- orthorhombic Pt2GaSn in #62: r²SCAN field gradient Vzz (Pt) -24.4 ×10²¹ V/m², field gradient's asymmetry (Pt) 0.22
- FeAlB in Pmma: r²SCAN shear modulus 126 GPa, Young's modulus 309 GPa, universal anisotropy index 0.36
- La4Ir2Se in R-3m, 193Ir Mössbauer spectrum: r2SCAN+rVV10 quadrupole splitting (Ir) -0.61 mm/s, field gradient Vzz (Ir) -3.95 ×10²¹ V/m², field gradient's asymmetry (Ir) 0.00
- cubic HfMnRuRh in #216: r2SCAN with spin–orbit coupling orbital moments (spins along [1 −1 1], Mn) 0.018 μB, orbital moments (spins along [1 −1 1], Ru) -0.001 μB, orbital moments (spins along [1 −1 1], Rh) 0.024 μB, orbital moments (spins along [110], Hf) -0.005 μB, orbital moments (spins along [110], Mn) 0.020 μB
- TiCoNi in P-3m1: r²SCAN Curie temperature 321 K, mean field temperature 421 K, Curie Weiss temperature 421 K, spin wave stiffness 675 meV Å², exchange stiffness 8.8 pJ/m
- monoclinic Cs2CrPu2S6 in #12: HSE06 theoretical band gap 1.18 eV
- monoclinic WO3 in #14, antimony incorporated on the tungsten sublattice, Wyck. 4e, frac. coords 0.03 0.03 0.28, defect's lowest-energy growth limit: r2SCAN with HSE06 band edges formation energy with Fermi level in mid gap 1.63 eV
- monoclinic Zn2P2S7 in #5: r²SCAN rms displacement along one axis at 0 K (Zn) 0.050 Å, rms displacement along one axis at 0 K (P) 0.047 Å, rms displacement along one axis at 0 K (S) 0.055 Å
- CaAu2SiTe4 in I222: r2SCAN+rVV10 quadrupole coupling size (Au) 516 MHz, highest NQR line (Au) 258 MHz
- rhombohedral Nb3Mn2Co7 in #166: r2SCAN with spin–orbit coupling orbital moments (spins along c, Mn) 0.013 μB, orbital moments (spins along a, Mn) 0.018 μB
- rhombohedral CaSb2Te4 in #166, mobile holes (h⁺): HSE06 with spin–orbit coupling Seebeck coefficient at 300 K (doping 1e+21 per cm³) 18 μV/K
- rhombohedral Na4InIr3S8 in #166: r²SCAN field gradient Vzz (Ir) 10.3 ×10²¹ V/m², field gradient's asymmetry (Ir) 0.15
- antiperovskite Sr3BiN, oxygen incorporated on the nitrogen sublattice, defect formation energy minimized over growth conditions: r2SCAN+rVV10 with HSE06 band edges (remark: further charges may be stable; Its formation energy is below zero at every Fermi level, so either the crystal takes up this defect in bulk, or a competing phase that would limit it isn't listed) formation energy with Fermi level at valence band top (charge 0) -0.17 eV
- orthorhombic MgHg2S3 in #36: r2SCAN+rVV10 rms displacement along one axis at 0 K (Mg) 0.061 Å, rms displacement along one axis at 0 K (Hg) 0.048 Å, rms displacement along one axis at 0 K (S) 0.055 Å
- orthorhombic SrCa2Zn in #63: r²SCAN quadrupole coupling size (Ca) 0.918 MHz, highest NQR line (Ca) 0.187 MHz, field gradient Vzz (Zn) -3.33 ×10²¹ V/m², field gradient's asymmetry (Zn) 0.47, quadrupole coupling size (Zn) 9.82 MHz, highest NQR line (Zn) 2.83 MHz
- CoAsS (010)/AlGaAs2 (001) [zincblende (100)] heterointerface: r2SCAN+rVV10 with HSE06 band edges (remark: this method missed its lab check) valence offset (film less substrate) -0.50 eV, conduction offset (film less substrate) -0.51 eV